Calculated properties

RhW [P-6m2]
functional: SevenNet-0 (machine-learned potential)
average volume per atom: 15 A^3/atom

Al4ScInN6 [P3m1]
functional: PBEsol
average volume per atom: 12 A^3/atom

AlBN2 [P3m1], -4.5% (0001) biaxial strain
functional: PBE
average volume per atom: 8 A^3/atom

Ge2ZrSiN4 [I-4]
functional: PET-OMAD-S (machine-learned potential)
average volume per atom: 14 A^3/atom